Computed values

- trigonal ordered W0.75Mo0.25B2 (P3m1, #156): PBE average volume per atom 9.2 A^3/atom
- monoclinic TiSn2PtS8 (P2/m, #10), -1.5% uniaxial strain along [100]: PBE+D3(BJ) average volume per atom 20.1 A^3/atom
- ZrW3Si4 (Pmm2), +1% uniaxial strain along [010]: PET-OMAD-S (machine-learned potential) average volume per atom 15.4 A^3/atom
- monoclinic Ti2VMoN4 (Cm, #8), +2.4% biaxial strain in the (010) plane: PET-MAD-S 1.6 (machine-learned potential) average volume per atom 9.7 A^3/atom
- trigonal ordered W0.5Mo0.5N (P-3m1, #164): LDA average volume per atom 9.8 A^3/atom
- La-123 (Ba2LaCu3O7), at 5 GPa: r2SCAN average volume per atom 13.3 A^3/atom
- tetragonal Ca2TiSnO6 (P4/mmm, #123): r2SCAN average volume per atom 12.2 A^3/atom
- CuAgAl2Se4 (I-4), -2% biaxial strain in the (001) plane: PBEsol average volume per atom 22.4 A^3/atom